Q: What does r2SCAN meta-GGA give for LuPd2Sn in Fm-3m, cubic?
A: The reflectivity (450 nm) is 32 %, the reflectivity (550 nm) is 59 %, the reflectivity (633 nm) is 62 % and the reflectivity (650 nm) is 63 %.

Q: What does r2SCAN meta-GGA give for Ga7Al3 in C2/m, monoclinic?
A: The reflectivity (450 nm) is 94 %, the reflectivity (550 nm) is 94 %, the reflectivity (633 nm) is 93 % and the reflectivity (650 nm) is 93 %.